Calculated properties

r²SCAN+rVV10 predicts that the etch step *Al + *OH + HF(g) + HF(g) → *Al-F + HF(g) + H2O(g) (HF turning OH into H2O, with a second HF as the proton's relay) on hydroxylated α-Al2O3(1-102), with 4.1 terminal OH and 4.1 bridging OH per nm² (1.22 nm² cell) has a change in the cell's outward dipole (after the step, with any gaseous product gone, from the surface before the step) of -0.17 e Å. harmonic transition-state theory on optB88-vdW//rev-vdW-DF2 gives SiH<sub>3</sub>CH<sub>3</sub>(ad) → SiH<sub>2</sub>CH<sub>3</sub>(ad) + H(ad) on RuSi(110) (CsCl prototype, Ru/Si-terminated) with CO precoverage 6.2 nm⁻² (supercell area of 0.97 nm²) (remark: the same calculation in rev-vdW-DF2 missed its lab check on clean surfaces' barriers) a log10 of the backward rate constant in s⁻¹ (300 °C, per site at unit coverages) of 4.7 and a log10 of the reaction probability per collision from the gas (300 °C, if the layer doesn't block it) of -1.4. harmonic transition-state theory on optB88-vdW//rev-vdW-DF2 predicts that the reaction RuCp2* → Ru(Cp)* + (Cp)* on Al-terminated RuAl(100) precovered with 22.3 Ru per nm² (1.61 nm² cell) (remark: the same calculation in rev-vdW-DF2 missed its lab check on clean surfaces' barriers; the program warned about an electronic state; the search may have missed a lower arrangement of the layer; may be too fast, as any rise to the separated fragments isn't counted) has a log10 of the reaction probability per collision from the gas (300 °C) of 0.0. HSE06 predicts that interstitially incorporated C close to where the SiO<sub>2</sub> film meets the 4H-SiC(11-20) substrate (2.5 Å into the amorphous SiO2 from interface 2, bonded to 2 O + 1 Si at charge +2, bonded to 2 O + 1 Si at charge -2, Fermi level at the VBM of 4H-SiC, against graphite) (remark: one site in one model; includes a wider rearrangement of the stack; its rebonding leaves an atom further out short of a bond; the defect moves or rebonds away from this site; not converged with the cell's size; not checked against measurements) has a formation energy (charge +2) of 2.39 eV. rev-vdW-DF2 predicts that cyclo[C(CH<sub>2</sub>CH<sub>3</sub>)CH<sub>2</sub>CH<sub>2</sub>CHCH](ads) on Ni<sub>2</sub>Al<sub>3</sub>(10-11), Al-terminated has a shortest bond from adsorbate C to surface Al of 2.03 Å and a longest C-C bond length within the adsorbate of 1.56 Å. rev-vdW-DF2 with spin-orbit coupling gives an α-In<sub>2</sub>Se<sub>3</sub>-like Ga<sub>2</sub>Te<sub>3</sub> homobilayer in AcBbA BcCaB registry (bottom layer tetrahedral side up, top layer tetrahedral side down) (registry given bottom first, anions in caps) (remark: not checked against measurements; rough, as the gap is nearly or fully closed; a layer's own planes slip at some shifts, so it may keep its form only by symmetry) a mean electrostatic potential at the upper layer's atoms minus the lower's of -8.9 mV. PBEsol on r²SCAN geometries predicts that an extra Ag atom in hydrogenated amorphous silicon carbonitride (SiCN:H) with 39% H (charge 0, mean over cells) (remark: not checked against measurements; the glass is a bond-switching model) has a barrier to migrate 10 Å from its lowest site of 0.61 eV. PBEsol predicts that the band of the bend of OH bonded to Si (the highest in wavenumber of 3 such; one mode per cell) at the reacting site before the step O-H* + SiMe3(OEt) → O-SiMe2(OEt)* + CH4 on amorphous SiO<sub>2</sub> with a surface OH density of 4.1 nm⁻² (1.5 nm² surface cell) (remark: not checked against measurements; one small patch, and a learned potential made the glass; rough, from few k-points) has an infrared intensity (per cell, summed over both in-plane directions) of 200 km/mol. HSE06 ΔSCF on r²SCAN+rVV10 geometries gives a Cl atom (bonded to Al of the surface) of reacted SiHCl3 (split into Cl2HSi (on Al and N) and Cl (on Al)) on clean AlN(10-10) slab (coverage 1.08 × 10¹⁴ cm⁻²) (remark: not checked against measurements; other products may be lower) a core-level Cl 2p3/2 binding-energy shift (relative to Cl bonded to Si in gaseous SiHCl3) of -2.80 eV. RPBE//rev-vdW-DF2 gives the reaction Si3H8* → SiH3SiHSiH3* + H* on Si-terminated IrSi(011) (axes b < a < c) precovered with 2.5 CH2CHCH2 per nm² (supercell area of 1.57 nm²) (remark: the layer rearranges into a higher form than its reference, and a lower one may exist; an adsorbate has partly split) a reverse activation barrier from the separately adsorbed products of 2.43 eV. harmonic transition-state theory on optB88-vdW//rev-vdW-DF2 predicts that the fragmentation Ta(CH<sub>3</sub>OH)(CH<sub>3</sub>O)<sub>3</sub>(NH<sub>2</sub>)(a) → Ta(CH<sub>3</sub>O)<sub>3</sub>(NH<sub>2</sub>)(a) + CH<sub>3</sub>OH(a) on (10-11)-oriented ε-TaN with nitrogen termination (remark: the same calculation in rev-vdW-DF2 missed its lab check on barriers) has a log10 of the forward rate constant in s⁻¹ (200 °C) of 9.3, a log10 of the forward rate constant in s⁻¹ (300 °C) of 10.1, a log10 of the forward rate constant in s⁻¹ (400 °C) of 10.6 and a log10 of the backward rate constant in s⁻¹ (300 °C, per site at unit coverages) of 1.0. PBEsol predicts that hexagonal Co (P6<sub>3</sub>/mmc, No. 194) (pure shear stress on the (10-10) plane in the [-12-10] direction) has a strain energy (at 1.4% shear strain) of 0.7 meV/atom, a strain energy (at 3.5% shear strain) of 4.4 meV/atom, a strain energy (at 7% shear strain) of 16.8 meV/atom, a strain energy (at 10.5% shear strain) of 35.3 meV/atom, a strain energy (at 12.2% shear strain) of 45.8 meV/atom and a strain energy (at 14% shear strain) of 56.4 meV/atom. r²SCAN+rVV10 with HSE06 band edges predicts that Bi on Te's site in zinc-blende CdTe (F-43m) (in the growth that favours it most, with chemical potentials relative to the elements of 0 eV for Bi and -1.03 eV for Te) (remark: not checked against measurements) has a formation energy with Fermi level at valence band top (charge +1) of 0.94 eV, a formation energy with Fermi level at valence band top (charge -1) of 1.80 eV and a formation energy with Fermi level in mid gap of 1.01 eV. r²SCAN+rVV10//rev-vdW-DF2 predicts that the decomposition of surface-bound N<sub>2</sub>H<sub>4</sub> to surface-bound NH<sub>2</sub>NH and H on Ru(0001) with 2.9 coadsorbed PF<sub>3</sub> per nm² (supercell area of 1.02 nm²) (remark: not checked against measurements) has a reaction energy (each species adsorbed separately) of -0.64 eV. rev-vdW-DF2 gives an ordered monolayer of the thiol C6HF5S (R-SH → RS* + H*, R = pentafluorophenyl, H* on a surface anion) on unmodified GaN (10-10) surface (coverage 2.43 molecules nm⁻², 2 per surface cell) (remark: this kind of calculation missed its lab check) a monolayer thickness (from the uncoated surface's top atom to the molecules', not counting H) of 5.1 Å. r2SCAN gives an O atom (bonded to 4 Zn; 2.72 Å from the defect) at interstitial H (charge -1; as a hydroxyl; nearest metals Zn at 2.4 Å, Zn at 2.4 Å, Zn at 2.4 Å, Zn at 2.6 Å and Zn at 2.7 Å) in amorphous In-Zn mixed oxide with a molar In-to-Zn ratio of 1:5 (remark: such values missed their lab check; a learned potential made the glass; metals trap two of the electrons, and in HSE06 such forms are almost never as stable as charge +1; includes a lasting rearrangement of the glass) a quadrupole coupling C_Q of ¹⁷O of -2.13 MHz and a field-gradient asymmetry η of 0.76. r2SCAN gives the recoil ejection of TiF4 from the surface of (100) surface of TiN, initially bare, where 2.8 N per nm² are each replaced by 3 F (outward-normal kick to the whole TiF<sub>4</sub> group incl. shared ligands, 1 Ti-N and 4 F-Ti bonds to the surface, Ti 0.20 Å below the highest atom, 0.71 nm² cell, 0 K) (remark: not checked against measurements) a frozen-atom removal energy (to take neutral TiF4 far away with every atom frozen) of 8.21 eV. ωB97M-V/SMD//B3LYP-D4 with 12 explicit outer waters predicts that [Cd(C<sub>3</sub>H<sub>4</sub>N<sub>2</sub>)<sub>2</sub>(H<sub>2</sub>O)<sub>4</sub>]²⁺(aq) (octahedral, singlet, ligand bound by 2 ring N, protonated at ring N ×2; ligand, in any protonation state: pyrazole) has a total intrinsic atomic orbital charge on the outer waters of 0.48 e. HSE06 on r²SCAN geometries gives a Ga atom (neighbours O at 1.83, 1.85 and 1.87 Å; H at 1.63 Å; nearest metal Zn at 2.97 Å; 1.63 Å from the defect) at an O vacancy holding two H (charge 0; as two H on metals; the missing O was bonded to 1 In, 1 Ga and 2 Zn; nearest metals Ga at 1.8 Å, Zn at 2.1 Å, In at 2.4 Å, Zn at 2.6 Å and Ga at 3.3 Å) in amorphous In-Ga-Zn oxide (In:Ga:Zn = 1:1:4) (remark: such values missed their lab check; a learned potential made the glass; the sign means little, as η is near 1) a quadrupole coupling C_Q of ⁷¹Ga of -6.6 MHz and a field-gradient asymmetry η of 0.81. r²SCAN on HSE06 geometries predicts that a complex of tantalum on the hafnium site and lanthanum on the zirconium site (Ta<sub>Hf</sub>–La<sub>Zr</sub>) in ordered Hf<sub>0.5</sub>Zr<sub>0.5</sub>O<sub>2</sub> (Pc, No. 7) (polar orthorhombic phase, Hf and Zr in alternate (001) planes, charge -1, spin 1/2, about C1 symmetry, nucleus: O with 1 Hf at 2.07 Å, 2 Zr at 2.19 to 2.20 Å and 1 Ta at 2.30 Å, 2.3 Å from the atom with the most spin) (remark: in a test radical the isotropic part was over 25% off the all-electron value) has an isotropic ¹⁷O hyperfine coupling a of -2.93 MHz and an axial ¹⁷O hyperfine coupling b (A∥ = a + 2b) of -3.18 MHz. transition-state theory on r²SCAN+rVV10 with PBEsol's prefactor predicts that a single adatom of W at a step of type A (square microfacet) on Rh(111) (remark: this method missed its lab check on barriers; the adatom is metastable, as it's lower once it enters or rearranges the surface; the slab's magnetism may be an artefact; the prefactor is assumed, and may be tenfold off) has a rate per path of descending the step by exchange (25 °C) of 1.4e+09 s⁻¹, a rate per path of descending the step by exchange (100 °C) of 6.4e+09 s⁻¹, a rate per path of descending the step by exchange (250 °C) of 3.7e+10 s⁻¹ and a rate per path of descending the step by exchange (400 °C) of 9.6e+10 s⁻¹. HSE06-D3(BJ)//r²SCAN+rVV10 with a ωB97M-V cluster correction predicts that the etch step (*N)2(*NH)Ge(NH2) + HCl(g) → (*N)2(*NH)GeCl + NH3(g) (HCl replacing NH2; Ge in place of the reacting Si atom) on (0001) surface of β-Si<sub>3</sub>N<sub>4</sub> terminated by NH<sub>2</sub> (6.0 nm⁻²) and NH (6.0 nm⁻²) (cell area 1.50 nm²) (remark: r2SCAN+rVV10 missed its lab check on barriers; a higher saddle may lie on the way; the saddle covers only a later part of the step) has a transition-state energy (relative to the separated reactants) of 0.34 eV. CCSD(T)//ωB97X-D3(BJ) predicts that the gas-phase dissociative electron attachment e⁻ + Hdmamp → CH3C(CH2)(CH3)OH + NMe2⁻ (parent molecule: 1-dimethylamino-2-methyl-2-propanol) (remark: not checked against measurements) has a thermochemical threshold energy at 0 K of 2.90 eV. HSE06 on r²SCAN geometries gives an In atom (with a share of the trapped electrons; neighbours O at 2.04, 2.10, 2.12, 2.24 and 2.37 Å; nearest metal Ga at 3.12 Å; 2.25 Å from the defect) at an O vacancy (charge 0; the missing O was bonded to 2 In and 2 Ga; nearest metals Ga at 1.7 Å, In at 2.3 Å, Ga at 2.4 Å, In at 2.5 Å and Ga at 3.5 Å) in amorphous In-Ga mixed oxide with a molar In-to-Ga ratio of 3:1 (remark: such values missed their lab check, which had only other elements; a learned potential made the glass; the structure isn't a minimum in HSE06; it may ionize in a larger cell) a quadrupole coupling C_Q of ¹¹⁵In of -308 MHz and a field-gradient asymmetry η of 0.38. r2SCAN predicts that boron hopping between interstitial positions in cubic Nb (Im-3m, No. 229) (at the highest-energy saddle point for 3D diffusion, B coordinated by 4 Nb) has a vibrational energy ħω of B in the fixed host (lower of two modes across the path) of 78 meV and a vibrational energy ħω of B in the fixed host (higher of two modes across the path) of 78 meV. HSE06-D3//r²SCAN+rVV10 predicts that H<sub>2</sub>O<sub>2</sub> adsorbed at the bare (111) facet of Cu<sub>2</sub>O (coverage 0.81 per nm², reacted: split into 2 × OH (on Cu), 1 O-O bond opened) (remark: other products may be lower) has a reactive adsorption energy from the gas (negative if exothermic) of -2.94 eV. a mean-field microkinetic model on rev-vdW-DF2 (worse than guessing on published processes) predicts that thermal ALD of TiSi2 on Si-terminated C54-TiSi2(111) from TiF4, then SiH3N(CH3)2 (doses: 10 Pa for 2 s then 100 Pa for 10 s, with 5 s purges) (remark: this model missed its lab check; some by-products' volatility is assumed; saturation is unsure, as dense layers rebuild the surface; no growth of TiSi2, with solid C favoured; that may be false, as this functional puts deposition too far uphill) has a net Si growth per cycle (200 °C) of 0.00 atoms/nm², a net Ti growth per cycle (200 °C) of 0.00 atoms/nm², a net Si growth per cycle (300 °C) of 0.00 atoms/nm² and a net Ti growth per cycle (300 °C) of 0.00 atoms/nm². LAK on r²SCAN geometries predicts that an O atom (bonded to 2 In and 2 Zn; 2.61 Å from the defect) at interstitial H (charge -1; as H on metal; nearest metals Zn at 2.0 Å, In at 2.0 Å, Zn at 2.0 Å, Zn at 2.3 Å and Zn at 3.1 Å) in amorphous In-Zn mixed oxide with a molar In-to-Zn ratio of 2:1 (remark: such values missed their lab check; a learned potential made the glass; it may ionize in a larger cell; usually not the lowest form at this charge) has a quadrupole coupling C_Q of ¹⁷O of 2.29 MHz. r2SCAN gives an O atom (bonded to 1 In and 3 Zn; 2.82 Å from the defect) at an O vacancy (charge +2; the missing O was bonded to 1 In and 3 Zn; nearest metals Zn at 1.9 Å, Zn at 2.1 Å, In at 2.5 Å, Zn at 2.6 Å and Zn at 3.1 Å) in amorphous In-Ga-Zn oxide (In:Ga:Zn = 2:1:3) (remark: such values missed their lab check; a learned potential made the glass) a quadrupole coupling C_Q of ¹⁷O of -1.66 MHz and a field-gradient asymmetry η of 0.48. LAK on r²SCAN geometries predicts that In<sub>2</sub>O<sub>3</sub> (Ia-3) at a substitutional Se doping level of 1.9×10²¹/cm³ (6.25% of In positions) (uncharged dopants in a regular array, each next to 6 oxygen atoms, r2SCAN lattice as before doping, point symmetry 1 at the dopant, SOC ignored) (remark: the same calculation in HSE06 missed its lab check; another form is close in energy, and other methods may prefer it) has a calculated change in the band gap (undoped host with as many electrons in jellium) of -0.014 eV, a rise of the absorption edge (undoped host with as many electrons in jellium) of 1.671 eV, an optical effective mass (undoped host with as many electrons in jellium) of 0.462 m_e and a unscreened plasma energy (undoped host with as many electrons in jellium) of 2.39 eV. r²SCAN+rVV10 predicts that the band of the bend of CH bonded to three Si (2 modes per cell) at the reacting site before the step Cl* + H* → HCl(g) (at neighbouring atoms of two dimers in one row (Si-Cl and C-H)) on otherwise adsorbate-free Si(001)(2×1) (2.4 nm² surface cell) has a harmonic wavenumber (intensity-weighted mean) of 929 cm-1 and a harmonic wavenumber with D in place of H of 712 cm-1. r2SCAN predicts that tin hopping between interstitial positions in tetragonal IrO<sub>2</sub> (P4<sub>2</sub>/mnm, No. 136) (remark: not checked against measurements) has a migration barrier (along [001]) of 0.89 eV, a migration barrier (in all three dimensions) of 1.94 eV, a solution energy at the highest saddle (against bulk Sn) of 4.96 eV, an energy of the true interstitial above the lowest form, where it takes a host atom's site of 0.19 eV and a migration barrier as a true interstitial, never resting on a host atom's site of 0.70 eV.